Computed values

According to r2SCAN-D4//PBE0-D3(BJ), the gas-phase reaction Y(OMe)3 + NH3 → Y(NH2)(OMe)2 + MeOH (remark: not checked against measurements) has a reaction enthalpy at 298 K of 80.6 kJ/mol.
At the optB88-vdW//PBE0-D3(BJ) level, the gas-phase reaction SiCl3N(C(CH3)(NCH3))(CH3) → SiCl3NC(CH3)(NCH3) + CH3 (remark: not checked against measurements) shows a reaction enthalpy at 298 K of 337.0 kJ/mol.
According to r2SCAN-D4//PBE0-D3(BJ), the gas-phase reaction Cu(dmap)2 → Cu(CH3N(CH2)CH2CH(CH3)O) + Hdmap (Hdmap: 1-dimethylamino-2-propanol, dmap: 1-dimethylamino-2-propoxide) (remark: not checked against measurements) has a reaction enthalpy at 298 K of 223.7 kJ/mol.
According to ωB97M-V//PBE0-D3(BJ), the gas-phase reaction Al(OMe)3 + H2O → Al(OH)(OMe)2 + MeOH (remark: not checked against measurements) has a reaction enthalpy at 298 K of -2.6 kJ/mol, a Gibbs energy of reaction at 298 K and 1 bar of -8 kJ/mol, a Gibbs energy of reaction at 500 K and 1 bar of -14 kJ/mol and a Gibbs energy of reaction at 700 K and 1 bar of -20 kJ/mol.
At the PW6B95-D3(BJ)//ωB97X-D3(BJ) level, the gas-phase oxidative addition Mo(CH2CHCH2)Cp(CO) + HI → MoH(CH2CHCH2)CpI(CO) (remark: the same calculation in ωB97M-V missed its lab check on transition metals' reaction enthalpies) shows a reaction enthalpy at 298 K of -134.5 kJ/mol.
At the r2SCAN-D4//ωB97X-D3(BJ) level, the exchange reaction NbBr5(g) + Zn(C2H5)2(g) → Nb(C2H5)Br4(g) + Zn(C2H5)Br(g) (remark: not checked against measurements) shows a reaction enthalpy at 298 K of -60.3 kJ/mol.
At the ωB97M(2)//PBE0-D3(BJ) level, the gas-phase reaction H2O → OH + H (remark: not checked against measurements) shows a reaction enthalpy at 298 K of 493.4 kJ/mol.
According to PBE0-D3(BJ), the gas-phase reaction ZnCl(StBu) → ZnCl(SH) + Me2C=CH2 (remark: not checked against measurements) has a reaction enthalpy at 298 K of 76.9 kJ/mol and a reaction entropy at 298 K and 1 bar of 177 J/(mol K).
According to r2SCAN-D4//PBE0-D3(BJ), the gas-phase reaction SiI3OCH3 → SiIOCH3 + I2 (remark: not checked against measurements) has a reaction enthalpy at 298 K of 286.7 kJ/mol.
At the r2SCAN-D4//PBE0-D3(BJ) level, the gas-phase reaction CoCp2 + NH3 → CoCp(NH2) + CpH (remark: not checked against measurements; a ground state's spin is unsure) shows a reaction enthalpy at 298 K of 158.5 kJ/mol.
According to r2SCAN+rVV10//PBE0-D3(BJ), the gas-phase reaction AlH2(CH3O) → AlH3 + HCHO (remark: the same calculation in ωB97M-V missed its lab check) has a reaction enthalpy at 298 K of 235.1 kJ/mol.
According to RPBE//PBE0-D3(BJ), the gas-phase reaction cyclo[CH2CH2CH2CH2CH2CH2CH2CH2] → cyclo[CH2CH2CH2CH2CH2CH2CHCH] + H2 (remark: not checked against measurements) has a reaction enthalpy at 298 K of 93.6 kJ/mol.
According to r2SCAN-D4//PBE0-D3(BJ), the gas-phase reaction Hf(NEt2)4 + HF → HfF(NEt2)3 + HNEt2 (remark: not checked against measurements) has a reaction enthalpy at 298 K of -136.7 kJ/mol.
According to CCSD(T)//PBE0-D3(BJ), the gas-phase reaction AlH(CH3)I → Al(CH3)I + H (remark: not checked against measurements) has a reaction enthalpy at 298 K of 347.4 kJ/mol.
At the PBE0-D3(BJ)//ωB97X-D3(BJ) level, the gas-phase reaction C6H5NH2 + Si(OH)3(Si(OH)3) → SiH(OH)3 + Si(OH)3(NHC6H5) (second reactant: a molecular model of an oxygen vacancy, which is an Si-Si bond; surface modeled: silica) (remark: not checked against measurements) shows a reaction enthalpy at 298 K of -83.5 kJ/mol.
At the r2SCAN-D4//ωB97X-D3(BJ) level, the exchange reaction ZrF4(g) + Al(C2H5)3(g) → Zr(C2H5)F3(g) + Al(C2H5)2F(g) (remark: not checked against measurements) shows a reaction enthalpy at 298 K of 15.9 kJ/mol.
According to CCSD(T)//PBE0-D3(BJ), the gas-phase reaction Mo((CH3)3CN)2Cl2 → Mo(CH3C(CH3)N)((CH3)3CN)Cl2 + CH3 (remark: not checked against measurements) has a reaction enthalpy at 298 K of 274.4 kJ/mol.
According to ωB97M(2)//PBE0-D3(BJ), the gas-phase reaction ScCp3 → ScCp2 + Cp (remark: not checked against measurements) has a reaction enthalpy at 298 K of 319.1 kJ/mol.
At the r2SCAN-D4//ωB97X-D3(BJ) level, the vapor-phase oxidative addition (OA) step Ru(CO)4 + CH3OH → RuH(CH3O)(CO)4 (remark: the same calculation in ωB97M-V missed its lab check on transition metals' reaction enthalpies) shows a reaction enthalpy at 298 K of -38.1 kJ/mol.
According to PW6B95-D3(BJ)//ωB97X-D3(BJ), the vapor-phase ligand redistribution TiF4 + Al(N(CH3)2)3 → Ti(N(CH3)2)F3 + Al(N(CH3)2)2F (remark: not checked against measurements) has a reaction enthalpy at 298 K of -37.0 kJ/mol.
According to CCSD(T)//PBE0-D3(BJ), the gas-phase reaction SnMe(NMe2)3 + H2O → SnMe(NMe2)2(OH) + HNMe2 (remark: not checked against measurements) has a reaction enthalpy at 298 K of -23.6 kJ/mol.
According to PBE0-D3(BJ), the gas-phase reaction TiCp(NMe2)3 → TiCpH(NMe2)2 + MeN=CH2 (remark: not checked against measurements) has a reaction enthalpy at 298 K of 177.9 kJ/mol and a reaction entropy at 298 K and 1 bar of 173 J/(mol K).
According to PBE0-D3(BJ), the gas-phase reaction RuF3 + H2 → RuHF2 + HF (remark: not checked against measurements) has a reaction enthalpy at 298 K of -53.8 kJ/mol and a reaction entropy at 298 K and 1 bar of 17 J/(mol K).
At the optB88-vdW//PBE0-D3(BJ) level, the gas-phase reaction Zr(N(CH3)2)3Cp → ZrH(N(CH3)2)2Cp + CH3NCH2 (remark: not checked against measurements) shows a reaction enthalpy at 298 K of 175.8 kJ/mol.